DFT results

1. GeLa$_2$Zn$_3$ (space group Pmm2): r2SCAN Ge-site V$_{zz}$ -5.39 ×10²¹ V/m², asymmetry parameter η of the Ge EFG tensor 0.00, Ge quadrupolar coupling magnitude 25.6 MHz, highest nuclear quadrupole resonance frequency of germanium 4.26 MHz
2. BeCdS$_2$ (space group I$\bar{4}$2d): r2SCAN m$_{pol}$ (holes) 0.97 mₑ
3. Ir$_3$NiRh$_2$ (space group C2/c): r2SCAN+SOC m$_{orb}$(Ni) for M ∥ b 0.047 Bohr magnetons, m$_{orb}$(Rh) for M ∥ b 0.020 Bohr magnetons, nickel orbital moment m$_{orb}$ for the [−0.21 0 1] spin direction 0.026 Bohr magnetons, rhodium orbital moment m$_{orb}$ for the [−0.21 0 1] spin direction 0.024 Bohr magnetons
4. AuCu$_2$S$_4$Sb (space group I$\bar{4}$2m): HSE06+SOC S$_{undoped}$(300 K) -368 μV/K, S$_{undoped}$(600 K) -174 μV/K, S$_{undoped}$(900 K) -96 μV/K
5. AlAuBaSn$_2$ (space group I4mm): r2SCAN Au quadrupolar coupling magnitude 135 MHz, highest nuclear quadrupole resonance frequency of gold 67.7 MHz
6. Ni12Zn3Ga (space group P4/mmm): r2SCAN+SOC magnetocrystalline anisotropy constant -0.084 MJ/m³, magnetic anisotropy energy (MAE) -0.0077 meV per magnetic atom
7. tin(II) oxide carbodiimide (space group Pccn): HSE06+SOC conductivity-to-relaxation-time ratio (undoped, a direction, 900 K) 2.3e-05 ×10¹⁸ per Ω m s, b-axis electrical conductivity per relaxation time σ/τ of the undoped material at 900 K 3e-05 ×10¹⁸ per Ω m s, intrinsic c-axis conductivity per unit relaxation time (σ$_c$/τ) at T = 900 K 1.2e-05 ×10¹⁸ per Ω m s
8. Hf$_3$O$_{12}$SnSr$_4$ (space group P$\bar{1}$), Hf vacancy, site 1b at 0 0 0.5, in the growth that favours it most: r2SCAN with HSE06 band edges formation energy at the VBM for charge state +4 2.02 eV, formation energy at the VBM for charge state +2 4.29 eV
9. Ge$_2$N$_6$Sr$_5$ (space group C2/c), N interstitial, in equilibrium with the phases into which the crystal would decompose: r2SCAN with HSE06 band edges (remark: further charges may be stable) formation energy at the VBM for charge state +3 -0.48 eV, formation energy at the VBM for charge state +2 0.01 eV
10. rhombohedral LaAlO3 (space group R-3c), Ca on La's site next to Ca on La's site: HSE06 (remark: the host may rearrange around Ca_La–Ca_La(0)) metastable (−/0) defect level above the top of the valence band 0.77 eV, metastable (−/0) defect level below the bottom of the conduction band 4.69 eV
11. CoRhZr$_2$ (space group Pmn2$_1$): r2SCAN+SOC magnetocrystalline anisotropy constant 0.031 MJ/m³, magnetic anisotropy energy (MAE) 0.013 meV per magnetic atom
12. BiBr$_2$O$_2$Pm (space group P4mm): HSE06 (remark: 4f levels left out) calculated band gap with SOC 2.77 eV, calculated E$_g$^dir (with SOC) 3.11 eV
13. Mg$_6$O$_8$Ti (space group Fm$\bar{3}$m), Nb atom occupying a Ti lattice site, in the growth that favours it most: r2SCAN with HSE06 band edges (remark: further charges may be stable) formation energy at the VBM for charge state +1 -2.95 eV, formation energy at the VBM for charge state 0 1.58 eV
14. CsF$_6$Te (space group R$\bar{3}$m): r2SCAN shifted to the HSE06 gap n$_{⊥c}$ (λ = 589 nm) 1.43, n$_c$(589 nm) 1.49
15. berlinite (AlPO4) (space group P3121), Ti on Al's site, in the growth that favours it most: r2SCAN with HSE06 band edges formation energy at the VBM for charge state 0 1.10 eV
16. P6$_3$mc BeO (10$\bar{1}$0) with a R$\bar{3}$c Ga$_2$O$_3$ (10$\bar{1}$1) overlayer: r2SCAN+rVV10 with HSE06 band edges E$_v$(Ga$_2$O$_3$) - E$_v$(BeO) -0.52 eV, E$_c$(Ga$_2$O$_3$) - E$_c$(BeO) -5.48 eV